Simulation summary

Formula & Space group & System & Theory & Remark & Result \\
\hline
SnSi2N4 & #6 & Cr dopant on a Si site (Cr_Si) (site 3 of 4), 1 in 8 & DFT (PBEsol) & - & net spin moment of the cell 2 μB \\
MgBi$_{2}$O$_{6}$ & P4$_{2}$/mnm, tetragonal & substitutional Ir impurity at the Bi site, 1 out of 8 & r2SCAN meta-GGA & - & net spin moment of the cell 1.926 μB; largest spin moment on one atom 0.876 μB \\
scheelite-type ScVO4 & #88 & Zn dopant on a vanadium site (Zn_V), 1 in 4 & DFT (PBEsol) & - & net spin moment of the cell 3 μB; largest spin moment on one atom 0.464 μB \\
A15 Cr3Ge & - & Mn dopant on a Ge site (Mn_Ge), 1 in 8 & r2SCAN meta-GGA & doubtful & net spin moment of the cell 2.656 μB \\